## bilayer of WSiGeN4 (N-Si-N-W-N-Ge-N from the bottom) on WSiGeN4 (N-Ge-N-W-N-Si-N from the bottom) in AbBcBbA AbBcBbA stacking, stacking notation starts at the bottom, capitals mark anions
rev-vdW-DF2 results
remark: not checked against measurements
ΔE w.r.t. AbBcBbA BcCaCcB stacking: 63.86 meV per unit cell
vertical separation between the closest atomic planes of neighboring layers: 3.522 Å